DFT results

Formula, Space group, Theory, ΔEf [eV per atom]
Li₂PbCeSe₄, "P2/m, No. 10", r²SCAN, -1.38
Ti2RhPd9, P4/mmm, r²SCAN, -0.42
Y₇Ni₃, "P6₃mc, No. 186", r²SCAN, -0.21
HfGa₂Al, "P4/mmm, No. 123", r²SCAN, -0.38
Ba₂Au₆InAl, "C2/m, No. 12", r²SCAN, -0.60
Tl₃Tb₂YS₆, "C2/m, No. 12", r2SCAN+rVV10, -1.74
C24H24MnN6O4, P-1, r2SCAN+rVV10, -0.20
Zr₆Co₂Ga, "Immm, No. 71", r²SCAN, -0.21
Li₂HgPdF₈, "Cmmm, No. 65", r²SCAN, -2.08
Sr₂Pb₃O₈, "C2/m, No. 12", r²SCAN, -1.72
La₃Zn₄In₂, "C2/m, No. 12", r²SCAN, -0.50
Ag₃RuCl₇, "Cm, No. 8", r2SCAN+rVV10, -0.69
Nb₂RuAu, "P4/mmm, No. 123", r²SCAN, -0.18
In₃Ga₁₃, "Pmm2, No. 25", r²SCAN, 0.09
YTi₄Rh₅, "P4/mmm, No. 123", r²SCAN, -0.81
Sc₂FeAlC, "P4/mmm, No. 123", r²SCAN, -0.45
Zr₃Pd₇, "C2/m, No. 12", r²SCAN, -0.76
Li₄Pb₃O₈, "R3̄m, No. 166", r²SCAN, -1.41
SrBi₂PdO₆, "R3, No. 146", r²SCAN, -1.35
NiAs-type PtBi, -, r²SCAN, -0.28
Zr₂Fe, "Pnma, No. 62", r²SCAN, 0.05
Au₃Al, "Pmmn, No. 59", r²SCAN, -0.21
CsTlHgCl₄, "P2₁/m, No. 11", r2SCAN+rVV10, -1.38
SrMgAg₅, "I4̄m2, No. 119", r²SCAN, -0.20